Calculated properties

a free-standing ZrO2 slab (parent phase: non-polar orthorhombic Pbcn, orientation: (010), cation layers: 4) (hkl relative to a 5.0 Å × 5.6 Å × 5.2 Å cell, unpassivated) was studied in PBEsol on r2SCAN+rVV10 geometries (remark: not checked against measurements; the Pbcn crystal isn't quite a minimum; it may have no barrier to the lower form; only metastable), where its surface energy (mean of both faces) equals 2.39 J/m2, its E_rel (reference: bulk monoclinic P21/c) equals 1132.6 meV per cation and its vacuum-level difference ΔE_vac between the two sides (absolute value) equals 0.01 eV. an unsupported (110) nanosheet comprising 4 cationic layers of t-HfO2 (P42/nmc) (planes indexed using lattice constants 3.6, 3.6, 5.2 Å, after adsorption of 2 H2O on each face of the 26 Å² cell) was studied in PBEsol on r2SCAN+rVV10 geometries (remark: the same calculation in r2SCAN+rVV10 missed its lab check), where its surface energy (mean of both faces, relative to the crystal and free H2O at 0 K) equals -0.33 J/m2. an unsupported 10-cation-layer Hf0.5Zr0.5O2 (011) slab cleaved from the monoclinic P21/c phase (alternating Hf and Zr planes, bare surfaces) was studied in r2SCAN+rVV10 (remark: not checked against measurements), where its surface energy (mean of both faces) equals 1.89 J/m2, its E_rel (reference: bulk monoclinic P21/c) equals 443.4 meV per cation and its vacuum-level difference ΔE_vac between the two sides (absolute value) equals 0.02 eV. the 7-cation-layer rutile (P42/mnm) TiO2(101) slab in vacuum (without adsorbed species) was studied in r2SCAN+rVV10 (remark: not checked against measurements), where its surface energy (mean of both faces) equals 1.49 J/m2 and its vacuum-level difference ΔE_vac between the two sides (absolute value) equals 0.01 eV.